DFT results

* Ca2PbZrO6 (#148): DFT-r2SCAN electronic dielectric permittivity εel (r2SCAN meta-GGA) 4.09
* Tl4Sr8AlNb10ReO40 (#83): DFT-r2SCAN electronic dielectric permittivity εel (r2SCAN meta-GGA) 4.68
* Sb2SiO5 (#36): DFT-r2SCAN electronic dielectric permittivity εel (r2SCAN meta-GGA) 4.26
* CdZnTe2 (#122): DFT-r2SCAN electronic dielectric permittivity εel (r2SCAN meta-GGA) 7.74
* HgVO3 (P-1): DFT-r2SCAN electronic dielectric permittivity εel (r2SCAN meta-GGA) 5.79
* LiAlSn2F12 (#148): DFT-r2SCAN electronic dielectric permittivity εel (r2SCAN meta-GGA) 2.12
* double perovskite La2MgTiO6: DFT-r2SCAN electronic dielectric permittivity εel (r2SCAN meta-GGA) 4.81
* Mg4TeSe2S (#25): DFT-r2SCAN electronic dielectric permittivity εel (r2SCAN meta-GGA) 4.40
* UO3 (Pm-3m): DFT-r2SCAN electronic dielectric permittivity εel (r2SCAN meta-GGA) 5.84
* AgGa5Se8 (#81): DFT-r2SCAN electronic dielectric permittivity εel (r2SCAN meta-GGA) 7.72
* Cu4PSe4I (#82): DFT-r2SCAN electronic dielectric permittivity εel (r2SCAN meta-GGA) 13.01
* OsTeS (#198): DFT-r2SCAN electronic dielectric permittivity εel (r2SCAN meta-GGA) 15.25
* PdZnAl4As4 (I-4): DFT-r2SCAN electronic dielectric permittivity εel (r2SCAN meta-GGA) 14.65
* K2W2O7 (#14): DFT-r2SCAN electronic dielectric permittivity εel (r2SCAN meta-GGA) 3.80
* Ba2SiS4 (#11): DFT-r2SCAN electronic dielectric permittivity εel (r2SCAN meta-GGA) 4.53
* LiSr2Mg2GaN4 (C2/m): DFT-r2SCAN electronic dielectric permittivity εel (r2SCAN meta-GGA) 5.59
* Nb2O5 (Pbam): DFT-r2SCAN electronic dielectric permittivity εel (r2SCAN meta-GGA) 6.34
* Si39C41 (#111): DFT-r2SCAN electronic dielectric permittivity εel (r2SCAN meta-GGA) 6.57
* SrAg2SiSe4 (#23): DFT-r2SCAN electronic dielectric permittivity εel (r2SCAN meta-GGA) 6.83
* CdCl2 (#164): DFT-r2SCAN electronic dielectric permittivity εel (r2SCAN meta-GGA) 3.32
* Mg4ZrS5 (#194): DFT-r2SCAN electronic dielectric permittivity εel (r2SCAN meta-GGA) 8.11
* ScAlSe3 (#62): DFT-r2SCAN electronic dielectric permittivity εel (r2SCAN meta-GGA) 5.79
* Na3Bi2SbSe6 (#12): DFT-r2SCAN electronic dielectric permittivity εel (r2SCAN meta-GGA) 9.72
* Re3Si4Te3 (Im-3m): DFT-r2SCAN electronic dielectric permittivity εel (r2SCAN meta-GGA) 22.41